Computed values

Task: estimate the r2SCAN result for ordered Zr₀.₇₅Ti₀.₂₅N (space group Pm3̄m).
Answer: single-crystal elastic constant C11 557 GPa, single-crystal elastic constant C12 114 GPa and single-crystal elastic constant C44 136 GPa

Q: What does HSE06 give for SrNi₂Te₃O₈Cl₂ (space group P2₁/c)?
A: The max abs(m) in Ni atomic spheres is 1.71 μ_B.